DFT results

HSE06 hybrid DFT run on VSn2NaBr8 [P2/m, no. 10] finished: computed energy band gap = 1.65 eV
HSE06 hybrid DFT run on OsCrTlO6 [P312, no. 149] finished: computed energy band gap = 0.00 eV
HSE06 hybrid DFT run on LiAuGa2Se4 [I-4] finished: computed energy band gap = 1.73 eV
HSE06 hybrid DFT run on RbNaFe2Br8 [C2/m] finished: computed energy band gap = 2.99 eV
GW (G0W0 from r2SCAN) run on Ba2ZnO3 [C2/c] finished: computed energy band gap = 4.96 eV
HSE06 hybrid DFT run on RbTlSnS3 [Cmcm] finished: computed energy band gap = 2.07 eV
HSE06 hybrid DFT run on H5O7InP2 [P63mc, no. 186] finished: computed energy band gap = 5.92 eV
r2SCAN meta-GGA run on BeRb3H5 [I4/mcm, no. 140] finished: computed energy band gap = 3.85 eV
HSE06 hybrid DFT run on Au2PtF8 [P-1, no. 2] finished: computed energy band gap = 1.36 eV
r2SCAN meta-GGA run on Sc6Mg5Bi [Cmmm] finished: computed energy band gap = 0.00 eV
HSE06 hybrid DFT run on NpYLiS4 [Imma, no. 74] finished: computed energy band gap = 2.60 eV
HSE06 hybrid DFT run on SrRuO3 [Cmmm] finished: computed energy band gap = 0.00 eV [observed: SrRuO3 (Pnma): band gap = 0 eV (a metal, no gap)]